Calculated properties

BMnW (#189) was studied in r2SCAN, where its compression modulus equals 289 GPa.

Within r2SCAN+rVV10, LuMg3S5Tl (#160) is found to have a compression modulus of 58 GPa.